Calculated properties

[DFT-PBEsol] monoclinic GaAlO3, applied [010]–[001] shear of +5.4%: strain energy = 5.186 meV atom⁻¹, shear stress component = 2.971 GPa
[DFT (LDA)] Mg2AsBr [R-3m], +1% biaxial strain in the (10-10) plane: strain energy = 1.436 meV atom⁻¹, mean biaxial stress (tension positive) = 1.020 GPa
[DFT-PBEsol] ordered In0.5Ga0.5Sb [P3m1], -3.6% isotropic strain within the (10-10) plane: strain energy = 24.53 meV atom⁻¹, mean biaxial stress (tension positive) = -3.430 GPa
[MACE-MPA-0 (machine-learned potential)] Lu2CoIn3 [P63/mmc], +2.4% uniaxial strain along [0001], other dimensions held: strain energy = 5.715 meV atom⁻¹, stress along the uniaxial loading direction (positive for tension) = 3.457 GPa
[PET-OMat-S (machine-learned potential)] CoNi4Si10 [Immm], -2% isotropic strain within the (100) plane: strain energy = 7.519 meV atom⁻¹, mean biaxial stress (tension positive) = -4.749 GPa
[r2SCAN+D4] portlandite (CaH2O2), +1.5% isotropic strain within the (0001) plane: strain energy = 1.591 meV atom⁻¹, mean biaxial stress (tension positive) = 1.986 GPa
[PET-OMat-S (machine-learned potential)] Pt3Fe [Cmmm], +1.5% isotropic strain within the (001) plane: strain energy = 6.935 meV atom⁻¹, mean biaxial stress (tension positive) = 4.930 GPa
[PET-OMAD-S (machine-learned potential)] CdSeO3 [Pnma], +0.8% isotropic strain within the (010) plane: strain energy = 0.639 meV atom⁻¹, mean biaxial stress (tension positive) = 0.931 GPa
[DFT-PBE] 14H-SiC, -0.75% isotropic strain within the (10-10) plane: strain energy = 2.032 meV atom⁻¹, mean biaxial stress (tension positive) = -4.111 GPa
[PET-OMat-S (machine-learned potential)] YbSi [Cmcm], +3% biaxial strain in the (100) plane, other dimensions held: strain energy = 24.52 meV atom⁻¹, mean biaxial stress (tension positive) = 5.916 GPa
[PET-MAD-S 1.6 (machine-learned potential)] Li4PbSe2I2 [P4/mmm], uniaxial strain ∥ [100]: +3.6%: strain energy = 3.116 meV atom⁻¹, stress along the uniaxial loading direction (positive for tension) = 1.018 GPa
[PET-OMat-S (machine-learned potential)] TiPt2NiSi4 [Pm], ε_biax = +2.4% in the (010) plane, all other strains zero: strain energy = 17.01 meV atom⁻¹, mean biaxial stress (tension positive) = 7.158 GPa